(110) tetragonal Be3ZnLi2B2O8 surface in P-4
functional: r2SCAN
surface energy per unit area: 1.12 J/m²

BaF2(110) (Fm-3m)/YF3(010) (Pnma) interface, fit 2
functional: r2SCAN+rVV10 with HSE06 band edges
valence-band offset (BaF2 minus YF3): 0.782 eV
conduction-band offset (BaF2 minus YF3): -0.696 eV

alpha-WO3 in P4/nmm
functional: HSE06
calculated Eg (direct): 1.74 eV
experimental value: WO3 (P21/c): smallest direct gap = 3.5 eV (direct optical gap, photoelectrochemical)

PbSn3O8 in P2/m, partner: Au(111)
functional: r2SCAN+rVV10
work of adhesion to Au(111) (r2SCAN+rVV10): 1.05 J/m²

InSe bilayer
functional: r2SCAN+rVV10
normal interface stiffness (Knn): 39.6 GPa/nm
shear stiffness: 12.4 GPa/nm
interlayer distance between facing atomic planes: 3.11 Å

Cmcm YGe3(010) on P4/nmm NaMgAs(001)
functional: r2SCAN+rVV10 with HSE06 band edges
remark: this method failed a lab check: a barrier's change between two metals on one substrate
n-type barrier height: 1.24 eV
p-type barrier height: 0.520 eV

SrHg(110) (Pm-3m)/Sn2S3(101) (Pnma) interface
functional: r2SCAN+rVV10 with HSE06 band edges
remark: this method failed a lab check: a barrier's change between two metals on one substrate
n-type barrier height: 0.536 eV
p-type barrier height: 0.687 eV

Mo2C(101) (Pbcn)/AlSb(110) (F-43m) stack
functional: r2SCAN+rVV10
remark: this method failed a lab check: work of separation
W_sep: 2.52 J/m²

BaBiO3(10-1) (C2/m)/Ba2CaWO6(112) (I4/m) stack
functional: r2SCAN+rVV10
W_sep: 2.22 J/m²
closest atomic contact across the interface: 1.94 Å
interfacial dipole: 0.329 eV

trigonal TeO3 in P321
functional: r2SCAN+rVV10
calculated density: 6.60 g/cm^3
energy relative to the most stable decomposition products: 38 meV atom⁻¹
E_coh: 3.74 eV atom⁻¹
experimental value: TeO3 (amorphous, α): density = 5.075 g/cm³ (289 K)

amorphous Ge2Ta2O9 in contact with GaN
functional: dielectric-dependent PBE0
remark: a learned potential made the glass
calculated band gap of the dielectric: 6.46 eV

SrHfO3(010) (Pnma)/HfO2(001) (P4_2/nmc) interface, fit 2
functional: r2SCAN+rVV10 with HSE06 band edges
valence-band offset (SrHfO3 minus HfO2): 1.32 eV
conduction-band offset (SrHfO3 minus HfO2): 0.763 eV

hexagonal BeHf3Sc3Ge2 in P-62m
functional: PBEsol
magnetization M: 0.00 μB per atom

rhombohedral Sn2In5CdO12 in R3
functional: r2SCAN
volume: 12.9 A^3/atom

SrO(100) (Fm-3m)/Bi2TeO6(010) (Cmce) stack
functional: r2SCAN+rVV10
W_sep: 1.55 J/m²
closest atomic contact across the interface: 2.23 Å
interfacial dipole: -2.87 eV

Fm-3m CsH(100) on P-3m1 Ge2Sb2Te5(0001)
functional: r2SCAN+rVV10
W_sep: 0.230 J/m²
closest atomic contact across the interface: 3.78 Å
interfacial dipole: -1.11 eV

Ti(0001) (P6_3/mmc)/WB2(0001) (P6_3/mmc) stack
functional: r2SCAN+rVV10
W_sep: 7.61 J/m²
closest atomic contact across the interface: 2.31 Å
work function of Ti minus that of WB2: -1.85 eV

bilayer with PtS2 on top of GaS
functional: r2SCAN+rVV10 with HSE06 band edges
remark: this method failed a lab check: barrier for holes
valence-band offset (GaS minus PtS2): 0.0496 eV

LiF(100) (Fm-3m)/CsPbCl3(100) (Pm-3m) interface
functional: r2SCAN+rVV10 with HSE06 band edges
valence-band offset (LiF minus CsPbCl3): -4.46 eV
conduction-band offset (LiF minus CsPbCl3): 5.83 eV

LiCl(100) (Fm-3m)/HfZrO4(001) (P-1) [baddeleyite (001)] interface
functional: r2SCAN+rVV10 with HSE06 band edges
valence-band offset (LiCl minus HfZrO4): -0.368 eV
conduction-band offset (LiCl minus HfZrO4): 2.16 eV

ZrAl3(001) (I4/mmm)/BaTiO3(100) (P4mm) stack
functional: r2SCAN+rVV10
remark: this method failed a lab check: work of separation
W_sep: 2.66 J/m²

W(100) (Im-3m)/MgO(100) (Fm-3m) interface
functional: r2SCAN+rVV10 with HSE06 band edges
remark: this method failed a lab check: a barrier's change between two metals on one substrate
n-type barrier height: 2.37 eV
p-type barrier height: 4.32 eV

Fe8Co5B2 in I41/amd
functional: r2SCAN
epitaxial strain on GaAs(001) (best simple symmetry-preserving lattice match): 1.1 %

NbAu2(10-11) (P6/mmm)/AlGaN2(010) (Pmc2_1) [wurtzite (10-10)] stack
functional: r2SCAN+rVV10
closest atomic contact across the interface: 2.12 Å
interfacial dipole: 0.255 eV